compound & symmetry & case & method & remark & result & expt. \\
\hline
Al2IBr & C2/m & - & optPBE-vdW & - & average volume per atom 37 Å³/atom & - \\
intermetallic ScAg2Zn3 & P6/mmm, no. 191 & - & r2SCAN & - & ρ × λ parallel to the c axis 10.31 10⁻¹⁶ Ω m² & - \\
Al3 As3 Bi1 Ga1 & R3m, no. 160 & - & GFN1-xTB (tight binding) & - & average volume per atom 26 Å³/atom & - \\
cobalt ruthenium palladium silicide (CoRu3Pd4Si4) & I-42m, no. 121 & - & r2SCAN+rVV10 & doubtful: the cell and its end members may not have kept one structure & excess enthalpy over a mechanical mixture of P4/nmm CoPdSi and P4/nmm RuPdSi -3.405 meV atom⁻¹ & - \\
intermetallic MgAuCuGa & F-43m, no. 216 & - & SG4 & - & bulk modulus B 108 GPa & - \\
VSe4 & P4/mcc & - & PBEsol & - & density of states N(E) averaged over approximately E_F ± 0.2 eV 0.315 states/eV per atom; Hill-averaged shear modulus G_H 34.58 GPa; E_Hill 86.23 GPa; C11 127.2 GPa; C12 28.57 GPa; C13 17.87 GPa & - \\
cobalt telluride (CoTe) & P6_3/mmc, no. 194 & in the CrTe lattice & MACE-MPA-0 (machine-learned potential) & - & minimum optical phonon frequency ω_min at the Γ point (imaginary modes negative) -31.82 cm⁻¹ & - \\
MgSn2 & R32 & - & r2SCAN & - & average volume per atom 25 Å³/atom & - \\
Sn & P-62m, no. 189 & - & r2SCAN & - & density 7.288 g cm⁻³; avg. NN distance r_NN 3.219 angstrom; a-axis length 9.271 angstrom; c lattice constant 3.270 angstrom; mean first-shell distance ⟨R⟩ for the Sn site 3.380 angstrom & Sn (β (white, body-centred tetragonal), I41/amd): density 7.29 g/cm³ \\
intermetallic WMoRhAl9 & P312, no. 149 & - & PBEsol & - & C33 271.9 GPa; C44 93.12 GPa; Voigt-Reuss-Hill Poisson ratio ν_VRH 0.264; speed of sound (longitudinal, polycrystalline) 6.570 km/s; v_t (polycrystal) 3.719 km/s; θ_D from the mean sound velocity 500.6 K & - \\
Ga4 N1 P2 Sb1 & R3m, no. 160 & - & SevenNet-l3i5 (machine-learned potential) & without LO-TO splitting & highest optical phonon frequency at Γ 449 cm⁻¹ & - \\
zirconium molybdenum carbide (ZrMo3C4) & I4/mmm, no. 139 & in the ZrTa3C4 lattice & GAM & - & density of states N(E) averaged over approximately E_F ± 0.2 eV 0.611 states/eV per atom & - \\
hafnium titanium niobium nitride (HfTi4NbN6) & P4/mmm, no. 123 & - & HSE06 & - & density of states N(E) averaged over approximately E_F ± 0.4 eV 0.339 states/eV per atom & - \\
Ag2 Hf1 Li1 Na1 S4 & P-42m, no. 111 & - & r2SCAN & - & CBM effective mass 0.49 m₀ & - \\
Br6 Cs1 Mg1 Sb1 & P312, no. 149 & - & LDA & without LO-TO splitting & highest optical phonon frequency at Γ 261 cm⁻¹ & - \\
intermetallic TiAu2Al & P6_3/mmc, no. 194 & - & PET-OMat-S (machine-learned potential) & - & formation energy per atom -0.4 eV atom⁻¹ & - \\